r2SCAN+D3(BJ)-ATM gives monoclinic CuAg9(110) (C2/m, monoclinic) (11.2 Å film) a work function φ of 4.14 eV.
DFT-PBEsol gives the (100) surface of Ag7Cu2 (C2/m) (17.3 Å film) a work function φ of 4.35 eV.
r2SCAN+D3(BJ) predicts that the (10-10) surface of AgSb3 (R-3m) (12.1 Å film) has a work function φ of 4.28 eV.
mBEEF predicts that a sheet of TaW2S3Se3 (Cm) (2 layers) (remark: doubtful) has a work function φ of 5.51 eV.